Q: What does r2SCAN give for the tungsten germanide W2Ge in P4/mmm, tetragonal?
A: The magnetic moment per atom is 0.00 Bohr magnetons per atom.

Q: What does HSE06 give for Rb2Zn2BeSe4 in Ibam?
A: The calculated energy band gap is 3.35 eV.